Relaxed structures from a DFT study of interstitial H at the In core of the 30° Shockley partial in InP (F-43m)

They can include metastable forms and reference structures, such as a clean host or a free molecule. Learned potentials proposed many of the starting structures, and made any amorphous part.

The defect in the dipole's cell (HIn288P288, charge +1), relaxed in r2SCAN:
577
Lattice="22.3452 -20.4671 0.9988 21.172 20.4671 -0.9253 0 0 16.707" pbc="T T T"
P 13.005 9.789 -0.407
In 27.546 7.219 -0.252
P 27.513 9.774 -0.255
In 15.434 10.627 -0.277
In 29.906 10.643 -0.339
P 15.466 13.192 -0.254
P 17.894 6.388 -0.228
P 25.141 6.373 -0.194
In 20.313 7.226 -0.192
P 20.284 9.782 -0.209
In 22.698 10.626 -0.204
P 22.7 13.183 -0.165
In 17.893 14.034 -0.173
In 25.106 14.034 -0.199
In 25.215 3.819 -0.133
P 17.967 16.595 -0.075
P 25.131 16.589 -0.116
In 20.393 17.467 -0.058
In 15.858 0.443 0.034
In 22.937 0.413 0.025
P 13.522 -0.48 0.139
In 27.993 -2.982 0.235
In 13.548 -3.035 0.293
P 30.52 -7.236 0.391
P 32.934 -3.756 0.367
In 11.176 -6.567 0.484
In 32.938 -6.345 0.481
P 11.226 -4.052 0.494
P 8.737 -7.284 0.621
H 34.615 0.22 0.645
In 6.348 -3.006 0.738
In 35.374 -3.028 0.791
P 6.396 -0.443 0.872
In 4.064 0.469 0.993
P 42.966 -0.441 1.107
P 35.746 -0.46 1.203
In 40.582 0.439 1.18
P 4.41 3.004 1.245
In 6.862 3.833 1.305
P 6.923 6.389 1.421
In 35.931 3.898 1.506
P 9.977 -0.638 1.632
P 35.97 6.442 1.551
In 9.361 7.204 1.617
P 11.893 2.922 1.717
P 33.531 3.111 1.692
In 31.142 7.289 1.704
P 31.13 9.832 1.733
In 11.794 10.668 1.664
In 14.303 3.826 1.843
P 14.244 6.384 1.763
P 28.761 6.386 1.832
In 16.669 7.228 1.85
P 16.654 9.787 1.821
In 26.311 10.626 1.839
In 28.819 3.828 1.897
P 21.524 6.376 1.903
In 23.934 7.222 1.894
P 23.904 9.778 1.882
In 19.075 10.629 1.879
P 19.094 13.188 1.917
P 26.305 13.181 1.874
In 21.509 14.041 1.932
P 31.253 -0.467 1.991
P 19.182 2.976 1.953
P 26.425 2.968 1.962
In 21.595 3.821 1.969
P 21.569 16.6 2.025
In 23.981 17.466 1.998
P 24.173 -0.443 2.111
In 12.245 0.411 2.143
In 19.345 0.427 2.134
In 26.57 0.415 2.071
In 21.947 -16.614 2.249
P 16.945 -0.427 2.184
P 19.534 -17.473 2.298
P 22.008 -14.058 2.335
In 24.425 -13.209 2.341
In 21.994 -6.392 2.339
P 21.927 -3.838 2.263
In 17.101 -2.98 2.299
In 24.339 -2.994 2.271
In 17.204 -13.187 2.393
P 24.445 -10.651 2.372
P 17.201 -10.636 2.425
In 19.611 -9.791 2.374
In 26.865 -9.809 2.417
P 19.582 -7.237 2.357
P 26.853 -7.25 2.386
In 14.751 -6.403 2.447
P 14.707 -3.847 2.408
P 29.227 -3.843 2.359
In 31.644 -2.968 2.419
In 29.274 -6.403 2.462
In 9.963 -3.103 2.477
P 31.727 -10.687 2.561
In 12.374 -9.817 2.566
P 12.356 -7.268 2.609
P 34.159 -7.219 2.599
In 33.352 0.756 2.634
In 7.533 -6.436 2.717
In 36.593 -6.399 2.817
P 7.56 -3.885 2.775
In 7.828 0.43 2.802
P 36.64 -3.823 2.892
In 39.092 -3.001 3.004
P 2.98 -0.441 3.101
P 39.289 -0.437 3.208
In 0.596 0.437 3.161
In 36.936 0.506 3.437
P 8.137 2.929 3.377
P 37.094 3.042 3.59
In 10.594 3.725 3.745
P 10.585 6.309 3.728
In 34.777 7.273 3.663
In 32.374 4.003 3.813
P 32.346 6.521 3.799
In 13.002 7.212 3.833
P 13.006 9.788 3.771
In 29.924 10.658 3.832
P 17.887 6.375 3.95
In 27.553 7.238 3.92
P 27.524 9.792 3.919
In 15.429 10.64 3.896
P 15.452 13.208 3.918
P 15.526 2.971 3.969
P 30.038 2.964 3.972
In 17.953 3.818 4.026
In 25.213 3.823 4.041
P 25.151 6.378 3.98
In 20.307 7.221 3.986
P 20.287 9.779 3.967
In 22.701 10.631 3.973
P 22.716 13.191 4.01
In 17.879 14.045 4
In 25.126 14.049 3.977
In 30.091 0.384 4.123
P 22.814 2.969 4.065
P 17.936 16.608 4.095
P 25.193 16.611 4.058
In 20.364 17.464 4.116
P 27.716 -0.461 4.204
P 20.58 -0.438 4.207
In 15.66 0.426 4.235
In 22.973 0.419 4.19
P 23.135 -17.473 4.336
In 25.557 -16.611 4.341
In 20.718 -2.989 4.346
In 18.345 -16.604 4.399
P 25.63 -14.055 4.434
In 20.803 -13.2 4.429
P 23.206 -7.242 4.436
In 18.377 -6.393 4.449
P 18.317 -3.839 4.38
P 25.559 -3.85 4.38
In 27.976 -3.004 4.424
P 13.221 -0.435 4.368
P 18.391 -14.049 4.474
In 28.055 -13.21 4.501
P 20.813 -10.643 4.462
P 28.09 -10.648 4.517
In 16.002 -9.795 4.525
In 23.228 -9.799 4.457
P 15.974 -7.246 4.518
In 25.624 -6.405 4.463
In 13.475 -2.986 4.475
P 13.602 -10.654 4.621
In 30.518 -9.802 4.63
P 30.529 -7.227 4.57
P 32.981 -3.738 4.557
In 11.114 -6.359 4.671
In 32.948 -6.329 4.663
P 11.058 -3.768 4.687
P 8.733 -7.257 4.796
In 6.436 -3 4.906
In 35.445 -2.991 5.01
P 6.741 -0.44 4.995
In 4.298 0.427 5.135
P 42.864 -0.441 5.275
In 40.474 0.43 5.344
In 33.592 0.657 5.406
P 4.448 2.982 5.411
P 35.833 -0.482 5.513
In 6.887 3.816 5.462
P 6.934 6.379 5.584
In 35.95 3.934 5.718
P 35.976 6.471 5.752
In 9.365 7.204 5.786
In 11.794 10.668 5.84
P 11.842 2.887 5.924
P 33.558 3.144 5.894
P 14.23 6.361 5.944
In 31.134 7.301 5.909
P 31.128 9.842 5.913
In 14.274 3.796 6.032
In 28.811 3.833 6.04
P 28.756 6.39 6.003
In 16.657 7.218 6.023
P 16.648 9.781 5.99
In 19.07 10.628 6.05
In 26.31 10.619 6.016
P 19.19 2.975 6.126
P 26.417 2.969 6.134
In 21.601 3.82 6.145
P 21.527 6.375 6.078
In 23.937 7.22 6.068
P 23.903 9.775 6.058
P 19.093 13.189 6.081
P 26.3 13.173 6.057
In 21.509 14.043 6.1
P 31.422 -0.406 6.213
P 21.572 16.603 6.183
In 23.984 17.478 6.152
P 16.967 -0.436 6.281
P 24.143 -0.447 6.305
In 19.361 0.425 6.268
In 26.529 0.417 6.282
In 21.928 -16.613 6.427
P 21.922 -3.839 6.45
P 19.514 -17.481 6.475
P 22 -14.056 6.512
In 24.416 -13.199 6.519
P 24.445 -10.642 6.548
P 19.58 -7.233 6.543
In 21.992 -6.393 6.522
P 14.709 -3.856 6.534
P 29.251 -3.823 6.536
In 17.1 -2.988 6.455
In 24.334 -2.997 6.455
In 17.213 -13.177 6.58
P 17.204 -10.627 6.613
In 19.613 -9.787 6.557
In 26.868 -9.801 6.597
P 26.862 -7.24 6.563
In 14.757 -6.41 6.605
In 29.285 -6.388 6.64
In 31.673 -2.936 6.594
In 12.104 0.403 6.563
P 31.728 -10.688 6.736
In 12.374 -9.823 6.703
P 12.359 -7.275 6.698
P 34.16 -7.222 6.778
In 7.527 -6.452 6.905
In 9.928 -3.103 6.916
In 36.593 -6.407 7.012
P 7.529 -3.906 6.996
P 36.646 -3.844 7.115
In 39.088 -2.997 7.199
P 2.998 -0.426 7.181
In 7.686 0.447 7.227
In 0.601 0.437 7.265
P 39.32 -0.444 7.45
In 36.945 0.461 7.631
P 8.093 2.966 7.578
P 9.934 -0.63 7.741
P 37.107 3.014 7.775
In 10.563 3.744 7.941
P 10.576 6.323 7.906
In 34.758 7.299 7.855
P 13.006 9.788 7.947
In 32.348 3.928 7.992
P 32.35 6.473 7.973
In 12.997 7.215 8.01
In 29.907 10.643 8.015
P 15.555 2.976 8.142
P 29.993 3.003 8.141
P 17.894 6.388 8.123
In 27.547 7.219 8.102
P 20.284 9.782 8.141
P 27.513 9.774 8.098
In 15.434 10.628 8.074
In 22.698 10.627 8.148
P 15.467 13.191 8.096
P 22.811 2.967 8.246
In 17.968 3.836 8.196
In 25.216 3.819 8.223
P 25.142 6.373 8.159
In 20.313 7.226 8.159
P 22.7 13.184 8.185
In 17.893 14.038 8.175
In 25.106 14.034 8.152
P 25.131 16.59 8.233
In 30.153 0.457 8.251
P 17.968 16.598 8.265
In 20.393 17.468 8.29
P 20.532 -0.432 8.394
P 27.771 -0.44 8.354
In 15.859 0.443 8.387
In 22.936 0.414 8.38
P 23.139 -17.476 8.498
In 25.563 -16.614 8.497
In 20.699 -2.984 8.524
P 13.522 -0.48 8.493
In 18.339 -16.61 8.583
P 25.632 -14.058 8.598
In 20.805 -13.201 8.61
P 20.819 -10.644 8.64
In 23.233 -9.797 8.636
P 23.213 -7.241 8.613
In 18.363 -6.387 8.629
In 25.631 -6.397 8.639
P 18.293 -3.831 8.559
P 25.572 -3.841 8.555
In 13.548 -3.035 8.647
In 27.989 -2.985 8.595
P 18.396 -14.053 8.654
In 28.061 -13.224 8.667
P 28.091 -10.658 8.691
In 15.986 -9.788 8.707
P 15.955 -7.233 8.701
P 30.527 -7.232 8.747
P 32.976 -3.749 8.733
P 13.574 -10.617 8.805
In 30.516 -9.807 8.805
In 11.177 -6.568 8.838
In 32.946 -6.332 8.84
P 11.227 -4.052 8.848
P 8.737 -7.283 8.974
In 6.348 -3.007 9.089
In 35.418 -2.933 9.194
P 6.396 -0.444 9.22
In 4.064 0.469 9.337
P 42.968 -0.441 9.447
In 40.579 0.427 9.511
P 35.618 -0.398 9.632
P 4.41 3.003 9.596
In 6.862 3.833 9.657
P 6.922 6.389 9.774
In 35.927 3.894 9.885
P 35.971 6.442 9.917
P 9.976 -0.638 9.984
In 9.36 7.203 9.97
In 11.795 10.667 10.017
P 11.893 2.921 10.071
P 33.525 3.128 10.059
P 14.244 6.382 10.116
In 31.14 7.296 10.07
P 31.129 9.839 10.089
In 14.303 3.825 10.197
P 28.76 6.388 10.186
In 16.669 7.225 10.202
In 23.934 7.223 10.248
P 16.655 9.783 10.171
P 23.903 9.779 10.235
In 19.076 10.627 10.229
In 26.311 10.626 10.193
P 26.304 13.182 10.227
P 19.183 2.977 10.306
P 26.424 2.969 10.316
In 21.595 3.822 10.323
In 28.819 3.83 10.254
P 21.523 6.377 10.256
P 19.095 13.186 10.264
In 21.51 14.04 10.284
In 23.982 17.466 10.349
P 31.267 -0.454 10.35
In 26.567 0.415 10.436
P 21.571 16.599 10.373
P 16.945 -0.426 10.538
P 24.17 -0.443 10.467
In 12.244 0.41 10.496
In 19.345 0.428 10.488
P 19.535 -17.482 10.649
In 21.943 -16.616 10.601
P 21.925 -3.838 10.617
In 24.336 -2.994 10.625
P 22.008 -14.06 10.688
In 24.424 -13.21 10.694
P 24.445 -10.651 10.725
In 19.611 -9.791 10.729
P 19.582 -7.236 10.711
P 26.855 -7.249 10.739
In 21.993 -6.392 10.693
P 29.23 -3.842 10.713
In 17.101 -2.979 10.653
In 33.511 0.66 10.692
In 17.203 -13.187 10.752
P 17.202 -10.635 10.78
In 26.866 -9.809 10.771
In 14.752 -6.401 10.802
In 29.275 -6.4 10.815
P 14.708 -3.846 10.762
In 9.962 -3.103 10.83
In 31.647 -2.955 10.753
P 31.727 -10.687 10.915
In 12.373 -9.813 10.926
P 12.356 -7.265 10.965
P 34.164 -7.223 10.954
In 7.532 -6.436 11.07
P 7.558 -3.885 11.128
In 36.599 -6.407 11.173
In 7.824 0.429 11.154
P 36.665 -3.844 11.258
In 39.112 -3.012 11.359
P 2.989 -0.442 11.447
In 0.608 0.437 11.5
P 39.375 -0.461 11.577
In 36.986 0.375 11.697
P 8.136 2.928 11.73
P 37.105 2.956 11.929
In 34.775 7.271 12.023
In 10.593 3.723 12.098
P 10.584 6.307 12.081
P 13.006 9.784 12.125
In 32.377 3.99 12.173
P 32.346 6.516 12.156
In 13.001 7.209 12.187
In 15.432 10.627 12.25
In 29.923 10.66 12.19
P 15.526 2.971 12.323
P 30.036 2.969 12.326
P 17.887 6.375 12.303
P 25.15 6.379 12.334
In 20.307 7.221 12.339
In 27.552 7.239 12.275
P 20.286 9.78 12.321
P 27.523 9.794 12.273
In 22.7 10.632 12.327
P 15.46 13.191 12.269
In 25.125 14.05 12.33
P 22.813 2.97 12.419
In 17.953 3.818 12.38
In 25.213 3.823 12.395
P 22.715 13.192 12.363
In 17.887 14.03 12.354
P 17.954 16.588 12.448
P 25.191 16.612 12.412
In 22.973 0.419 12.547
In 30.12 0.391 12.474
In 20.375 17.459 12.47
P 27.733 -0.453 12.558
P 20.58 -0.437 12.562
In 15.659 0.426 12.589
P 23.137 -17.473 12.685
In 18.324 -16.623 12.746
In 25.557 -16.611 12.692
P 18.317 -3.84 12.734
P 25.559 -3.848 12.732
In 20.718 -2.989 12.701
P 13.22 -0.435 12.722
P 18.391 -14.063 12.825
P 25.631 -14.055 12.787
In 20.8 -13.206 12.782
P 20.813 -10.648 12.815
In 23.227 -9.8 12.81
P 23.206 -7.243 12.789
In 18.377 -6.393 12.803
In 25.625 -6.404 12.816
In 13.475 -2.985 12.829
In 27.975 -2.996 12.772
In 28.056 -13.21 12.854
P 28.091 -10.647 12.87
In 16.002 -9.796 12.88
P 15.975 -7.246 12.872
P 30.533 -7.225 12.921
P 32.992 -3.732 12.896
P 13.603 -10.655 12.978
In 30.519 -9.8 12.983
In 11.112 -6.357 13.026
In 32.951 -6.319 13.011
P 11.057 -3.766 13.042
P 8.731 -7.255 13.151
In 6.435 -2.999 13.259
P 6.74 -0.44 13.349
In 35.461 -2.978 13.352
In 4.296 0.428 13.489
In 33.599 0.658 13.492
P 42.916 -0.449 13.628
In 40.542 0.433 13.682
P 35.846 -0.476 13.833
P 4.447 2.982 13.764
In 6.886 3.816 13.815
P 6.934 6.378 13.937
In 35.959 3.893 14.032
P 35.983 6.44 14.097
In 9.365 7.203 14.139
P 33.571 3.104 14.227
In 11.794 10.667 14.191
P 11.841 2.887 14.278
P 14.23 6.36 14.298
In 31.137 7.297 14.261
P 16.649 9.777 14.348
P 31.127 9.839 14.269
In 14.273 3.795 14.386
In 28.807 3.835 14.386
P 21.526 6.375 14.432
P 28.755 6.392 14.357
In 16.657 7.215 14.379
In 23.936 7.22 14.421
P 23.902 9.776 14.412
In 19.072 10.624 14.407
In 26.309 10.62 14.37
P 19.095 13.184 14.441
P 26.298 13.174 14.411
P 31.478 -0.38 14.547
P 19.189 2.975 14.481
P 26.416 2.969 14.488
In 21.6 3.821 14.499
In 21.511 14.041 14.457
P 21.575 16.601 14.543
In 23.986 17.477 14.509
P 16.967 -0.436 14.635
In 19.361 0.426 14.623
In 26.538 0.415 14.631
P 24.149 -0.446 14.659
P 19.521 -17.479 14.823
In 21.932 -16.612 14.779
P 21.923 -3.839 14.803
In 17.1 -2.988 14.808
In 24.335 -2.996 14.807
P 22.003 -14.056 14.864
In 17.21 -13.185 14.925
In 24.418 -13.198 14.872
P 24.446 -10.642 14.901
In 19.612 -9.79 14.909
In 26.868 -9.799 14.95
P 19.581 -7.236 14.896
P 26.863 -7.238 14.915
In 21.992 -6.394 14.874
P 14.708 -3.856 14.888
P 29.251 -3.82 14.882
In 31.664 -2.908 14.907
In 12.103 0.403 14.917
P 17.204 -10.633 14.964
In 14.757 -6.41 14.958
In 29.286 -6.385 14.987
P 31.728 -10.689 15.088
In 12.373 -9.822 15.056
P 12.358 -7.275 15.052
P 34.16 -7.223 15.128
In 7.526 -6.451 15.26
In 9.926 -3.102 15.27
In 36.599 -6.425 15.355
P 7.527 -3.904 15.351
P 36.662 -3.864 15.447
In 39.109 -3.025 15.547
P 3.007 -0.427 15.543
In 0.612 0.437 15.632
In 7.683 0.447 15.583
P 39.424 -0.478 15.787
In 37.087 0.44 15.856
P 8.092 2.966 15.933
P 9.933 -0.629 16.096
P 37.114 2.99 16.115
In 34.759 7.288 16.188
In 10.562 3.744 16.295
In 32.354 3.9 16.309
P 10.575 6.323 16.26
P 32.355 6.451 16.322
In 12.997 7.215 16.363
P 15.555 2.976 16.495
P 29.993 3.005 16.49
In 30.177 0.463 16.566
P 22.811 2.966 16.599
In 17.967 3.836 16.551
P 20.533 -0.433 16.747
P 27.791 -0.436 16.704
P 23.14 -17.474 16.853
In 18.342 -16.611 16.93
In 25.565 -16.615 16.852
P 18.293 -3.832 16.913
P 25.575 -3.839 16.907
In 20.7 -2.984 16.877
P 18.397 -14.055 17.003
P 25.632 -14.058 16.952
In 20.806 -13.202 16.961
In 28.061 -13.225 17.021
P 28.089 -10.659 17.044
P 20.819 -10.645 16.993
In 23.233 -9.797 16.989
P 23.215 -7.24 16.966
In 18.362 -6.388 16.981
In 25.632 -6.396 16.991
In 15.985 -9.791 17.056
P 15.954 -7.236 17.053
P 13.574 -10.626 17.153
In 30.515 -9.811 17.158
